[r2SCAN+rVV10] amorphous SiO2 with 4.1 OH per nm², Al atom (bonded to O and 2 C, and to O of the surface) of intact adsorbed AlMe2(OiPr), coverage 0.69 per nm² (remark: one small patch, and a learned potential made the glass; the surface is metastable, as it has a lower form; at best metastable, as a reacted form is lower): d_Al-O = 1.89 Å, d_Al-C = 1.95 Å, adsorbate–surface Al–O bond length = 1.82 Å, z coordinate relative to the highest non-hydrogen atom of the slab without adsorbate = 0.7 Å
[r2SCAN+rVV10] bare α-Al2O3(0001), surface Al atom (bonded to 3 O, and to N of the adsorbate; 0.3 Å above the adsorbate-free surface's top heavy atom) beside intact adsorbed NH3, coverage 0.73 per nm²: d_Al-O = 1.72 Å, substrate–adsorbate bond distance d(Al–N) = 1.97 Å